DFT results

4H-SiC, tungsten replacing silicon (WSi), 4H polytype, charge 0, spin 1, on the quasi-cubic site of Si, about C3v symmetry, nucleus: Si with 4 C at 1.87 to 1.89 Å, 3.13 Å from the atom with the most spin, mean of 6 alike by HSE06 (remark: the isotropic part lacks core polarization) -> ²⁹Si a_iso -28.0 MHz, anisotropic part b of the silicon-29 hyperfine interaction (where A∥ = a + 2b) -1.62 MHz
Si-I, complex of a nitrogen substitutional and a gold substitutional (NSi–AuSi), charge +1, spin 1/2, about C1 symmetry, nucleus: Si with 3 Si at 2.32 to 2.37 Å and 1 Au at 2.42 Å, 4.07 Å from the atom with the most spin by PBEsol on HSE06 geometries (remark: the isotropic part lacks core polarization) -> ²⁹Si a_iso -40.2 MHz, anisotropic part b of the silicon-29 hyperfine interaction (where A∥ = a + 2b) -15.8 MHz
sinoite (Si2N2O), silicon monovacancy (VSi), charge -3, spin 1/2, about C1 symmetry, nucleus: Si with 1 O at 1.63 Å and 3 N at 1.65 to 1.74 Å, 1.65 Å from the atom with the most spin by r2SCAN on HSE06 geometries (remark: the isotropic part lacks core polarization) -> ²⁹Si a_iso 31.2 MHz, anisotropic part b of the silicon-29 hyperfine interaction (where A∥ = a + 2b) -1.52 MHz
zircon-type HfSiO4, phosphorus replacing silicon (PSi), charge -2, spin 1/2, about C1 symmetry, nucleus: Si with 4 O at 1.66 to 1.75 Å and 1 P at 2.44 Å, 2.44 Å from the atom with the most spin by PBEsol on HSE06 geometries (remark: this charge is never the stable one; the isotropic part lacks core polarization) -> ²⁹Si a_iso -50.3 MHz, anisotropic part b of the silicon-29 hyperfine interaction (where A∥ = a + 2b) -4.91 MHz
quartz (SiO2) (space group P3_221), complex of germanium replacing silicon and carbon replacing silicon (GeSi–CSi), charge +1, spin 1/2, about C1 symmetry, nucleus: Si with 4 O at 1.61 to 1.62 Å, 4.17 Å from the atom with the most spin by HSE06 (remark: the isotropic part lacks core polarization) -> ²⁹Si a_iso 1.08 MHz, anisotropic part b of the silicon-29 hyperfine interaction (where A∥ = a + 2b) -0.18 MHz
beta-Si3N4 (space group P6_3/m), titanium replacing silicon (TiSi), charge -2, spin 1, about Cs symmetry, nucleus: Si with 4 N at 1.72 to 1.74 Å, 4.66 Å from the atom with the most spin by PBEsol on HSE06 geometries (remark: the isotropic part lacks core polarization) -> ²⁹Si a_iso -18.3 MHz, anisotropic part b of the silicon-29 hyperfine interaction (where A∥ = a + 2b) -0.75 MHz
zinc-blende SiGe (space group F-43m), complex of hydrogen in an interstitial position and a silicon monovacancy (H_i–V_Si), an ordered alloy, charge -2, spin 1/2, about Cs symmetry, nucleus: Si with 4 Ge at 2.41 to 2.47 Å, 2.47 Å from the atom with the most spin, mean of 2 alike by PBEsol on HSE06 geometries (remark: the isotropic part lacks core polarization) -> ²⁹Si a_iso -38.5 MHz, anisotropic part b of the silicon-29 hyperfine interaction (where A∥ = a + 2b) -5.83 MHz